DFT results

With HSE06 (partly with r2SCAN force constants) + T-matrix and Boltzmann transport, we obtain for C on Ge's site in zinc-blende GeSi in F-43m (ordered model, neutral, 1e20 defects/cm³) (remark: the same calculation in r2SCAN missed its lab check; the real, disordered material conducts heat much less well) an average inverse relaxation time for phonon-defect scattering at 0.5 THz of 0.0078 ns⁻¹, an average inverse relaxation time for phonon-defect scattering at 1 THz of 0.13 ns⁻¹, an average inverse relaxation time for phonon-defect scattering at 1.5 THz of 0.70 ns⁻¹, an average inverse relaxation time for phonon-defect scattering at 2 THz of 2.8 ns⁻¹, an average inverse relaxation time for phonon-defect scattering at 3 THz of 31 ns⁻¹ and an average inverse relaxation time for phonon-defect scattering at 4 THz of 98 ns⁻¹.
With RPBE//rev-vdW-DF2, we obtain for Rh<sub>2</sub>Si(100) surface in Pnma, orthorhombic (outer planes as cut: Rh/Rh/Si/Si at depths of 0.0/0.7/1.1/1.4 Å, axes: 5.5 × 3.9 × 7.4 Å) (remark: not checked against measurements) a γ<sub>surf</sub> of 1.90 J m-2.
Calculations on an O atom (of a hydroxyl; neighbours Zn at 1.91 Å (which has 4 O), In at 2.26 Å (4 O); H at 0.977 Å; 0.98 Å from the defect) at interstitial H (charge -1; as a hydroxyl; nearest metals Zn at 2.3 Å, Ga at 2.3 Å, In at 2.6 Å, In at 2.8 Å and In at 2.8 Å) in InGaZnO<sub>4</sub> in a low-density amorphous state at 4.75 g/cm³ with r2SCAN (remark: such values missed their lab check; a learned potential made the glass; it may ionize in a larger cell; metals trap two of the electrons, and in HSE06 such forms are almost never as stable as charge +1; includes a lasting rearrangement of the glass) yield a ¹⁷O NMR quadrupolar coupling parameter C_Q of -5.27 MHz and an EFG asymmetry parameter η of 0.84.
With r2SCAN, we obtain for fluorine substituting for oxygen in amorphous indium gallium oxide with In:Ga = 1:5 (for E<sub>F</sub> at the conduction band minimum and ½F<sub>2</sub> and ½O<sub>2</sub> reservoirs, at the oxygen site formerly bound to gallium at 1.83, 1.95 and 1.95 Å) (remark: a learned potential made the glass; not checked against measurements; one site in one model; in a larger cell the conduction band may take its electrons) a formation energy of the defect in the -1 charge state of 0.68 eV.
With r2SCAN+rVV10//rev-vdW-DF2, we obtain for the decomposition of surface-bound MoO<sub>2</sub>Br<sub>2</sub> to surface-bound MoOBr<sub>2</sub> and oxygen adatom on Mo(321) (remark: the same calculation in rev-vdW-DF2 missed its lab check; it probably has a faster way to split; further bonds break past the saddle) a transition-state energy relative to the adsorbed reactant of 0.19 eV and a TS energy vs. gas-phase reactant of -6.97 eV.
With HSE06, we obtain for CH on Te's site in free-standing monolayer GaTe (remark: a lower bound, as the guest's own compounds aren't counted; not checked against measurements) a neutral formation energy, Ga-rich, with C from graphite and H from H<sub>2</sub> gas of 1.83 eV and a neutral formation energy, Te-rich, with C from graphite and H from H<sub>2</sub> gas of 2.76 eV.
With DD-r2SCAN, we obtain for Os<sub>Si</sub> in alpha-quartz silicon dioxide (total magnetic moment 2 μB for q = 0 and 3 μB for q = -1, metastable configuration at q = 0) an ε(0/-) − E<sub>v</sub> of 5.99 eV and an E<sub>c</sub> − ε(0/-) of 4.59 eV.
Calculations on Al<sub>8</sub>Mo<sub>3</sub> in C2/m, monoclinic (at the r2SCAN equilibrium geometry, lattice constants ordered b < a < c) with LAK + Boltzmann transport with a constant mean free path (remark: not checked against measurements; its Fermi surface is small, so slight doping could change this greatly; it has a gap, or nearly one, in some functional, so may be no metal) yield a transverse Lorentz-force magnetoresistance Δρ/ρ (mean over three axes, B × MFP = 100 T nm) of 3.6 %, a transverse Lorentz-force magnetoresistance Δρ/ρ (mean over three axes, B × MFP = 1000 T nm) of 200 %, an orbital LMR at B × MFP = 100 T nm (mean of three axes) of 0.57 % and an orbital LMR at B × MFP = 1000 T nm (mean of three axes) of 4.4 %.
With r2SCAN with spin–orbit coupling + a Boltzmann size-effect model, we obtain for half-Heusler NiSbZn (orientation-averaged, single crystal, diffuse surface scattering (p = 0)) (remark: not checked against measurements; its bulk resistivity comes from a calculation that missed its lab check) a ρ(295 K) of a square wire, w = h = 5 nm of 27.7 μΩ cm, a ρ(295 K) of a square wire, w = h = 10 nm of 17.8 μΩ cm, a ρ(295 K) of a square wire, w = h = 20 nm of 12.7 μΩ cm and a ρ(295 K) of a square wire, w = h = 50 nm of 9.76 μΩ cm.
With ωB97M-V/SMD//B3LYP-D4, we obtain for the first intermediate in the aqueous cleavage of the In-O bond of In(OH)2(H2O)-OSn(OH)3 (a cluster model of an oxide of In, Ga, Zn or Sn, such as IGZO or ITO) by HF2⁻ (3 further explicit waters, etchant at 1 mol/L, a path on which the metal first binds the new group; at this point: with the bond whole and a new group other than water on the metal) a bond order (Wiberg) of the In–O linkage to the departing fragment of 0.33, an IAO charge on the central In atom of 1.58 e, an IAO charge q(O) of the leaving atom of -0.88 e and a Wiberg bond index (WBI) for the new In-F bond of 0.42.
With rev-vdW-DF2, we obtain for NiI<sub>2</sub>* dissociation to NiI* + I* on the NiSi(111) surface exposing both Ni and Si (remark: this method puts whole depositions too far uphill) a Δ<sub>r</sub>E for separately adsorbed species of -0.58 eV.
Calculations on gaseous InMe(NH2)2⁺ (doublet, cation of: diamido(methyl)indium) with ωB97X-D3(BJ) (remark: a structure keeps a stray imaginary mode) yield a charge on the In atom from Hirshfeld population analysis (HPA) of 0.82 e, a Hirshfeld charge on the CH₃ ligand of -0.01 e, a minimum Hirshfeld fragment charge q(NH₂) of one amido ligand of -0.11 e, a most positive Hirshfeld (stockholder) charge on any NH₂ ligand of 0.30 e, a Hirshfeld N<sub>α</sub> − N<sub>β</sub> for the In atom of 0.02 and an integrated Hirshfeld spin density on the methyl group of 0.00.